Computed values

Be2PN3 (space group Cmc21)
functional: HISS
theoretical band gap: 7.11 eV

ordered AuTlI1.5Br2.5 (space group P1)
functional: r²SCAN
theoretical band gap: 0.55 eV